Simulation summary

According to the study of adsorption in HSE06+D4 (starting from r2SCAN's structures), the (10-10) surface of wurtzite MnTe [P63mc] (slab: large) has an adsorption energy of CO by HSE06+D4 of -0.02 eV.

At the the study of adsorption in HSE06+D4 (starting from r2SCAN+rVV10's structures) level, the monoclinic AgBiP2S6 (100) surface [P2_1, #4] (slab: large) shows an adsorption energy of CO by HSE06+D4 of -0.29 eV.

According to the study of adsorption in HSE06+D4 (starting from r2SCAN's structures), the tetragonal AgScHfSe2S2 (110) surface [P4_122, #91] (slab: large) has an adsorption energy of CO by HSE06+D4 of -0.79 eV.

At the the study of adsorption in HSE06+D4 (starting from r2SCAN's structures) level, the monoclinic Y4Pt9Al27 (001) surface [C2/m, #12] shows an adsorption energy of CO by HSE06+D4 of -1.07 eV.

According to the study of adsorption in HSE06+D4 (starting from r2SCAN's structures), the tetragonal Ni2PdGe2 (001) surface [P4/nmm, #129] has an adsorption energy of CO by HSE06+D4 of -0.18 eV.

According to the study of adsorption in HSE06+D4 (starting from r2SCAN+rVV10's structures), the rhombohedral Ag2TeCl6 (0001) surface [R-3, #148] has an adsorption energy of CO by HSE06+D4 of -0.21 eV.

At the the study of adsorption in HSE06+D4 (starting from r2SCAN+D4's structures) level, the triclinic NiPtP4 (110) surface [P-1, #2] (slab: large) shows an adsorption energy of CO by HSE06+D4 of -0.85 eV.

According to the study of adsorption in HSE06+D4 (starting from r2SCAN's structures), the monoclinic BeZnSi2As4 (010) surface [Pc, #7] has an adsorption energy of CO by HSE06+D4 of -0.43 eV.

According to the study of adsorption in HSE06+D4 (starting from r2SCAN's structures), the monoclinic Cu3Mn2TaO6 (010) surface [C2/m, #12] (slab: large) has an adsorption energy of CO by HSE06+D4 of -0.40 eV.

At the the study of adsorption in HSE06+D4 (starting from r2SCAN+rVV10's structures) level, the (13-3) surface of YSc2Ge6SbTe12 [C2/m] (slab: large) shows an adsorption energy of CO by HSE06+D4 of -0.69 eV.

At the the study of adsorption in HSE06+D4 (starting from r2SCAN+rVV10's structures) level, the (110) surface of PdSiSe3 [P4/mnc] (slab: large) shows an adsorption energy of CO by HSE06+D4 of -0.48 eV.

At the the study of adsorption in HSE06+D4 (starting from r2SCAN's structures) level, the monoclinic Cu2Zn3SiS6 (001) surface [C2, #5] (slab: large) shows an adsorption energy of CO by HSE06+D4 of -0.74 eV.